Simulation summary

| Formula | Space group | System | Method | Remark | Result |
|---|---|---|---|---|---|
| TaC | Fm3̄m | randomly distributed W_Ta substitutional defects, 2.9 defects per 100 lattice sites, i.e. 6% of the Ta sublattice | DFT (PBEsol) | - | shortest W–W distance 3.00 Å; shortest W–Ta distance 3.06 Å; shortest W–C distance 2.14 Å; shortest Ta–Ta distance 3.10 Å; shortest Ta–C distance 2.19 Å; shortest C–C distance 3.07 Å |
| WSi₂ | I4/mmm | randomly distributed Si_W substitutional defects, 12.2 defects per 100 lattice sites, i.e. 37% of the W sublattice | DFT (PBEsol) | the lattice partly rebuilt itself on relaxing | shortest W–W distance 3.06 Å; shortest W–Si distance 2.48 Å; shortest Si–Si distance 2.31 Å |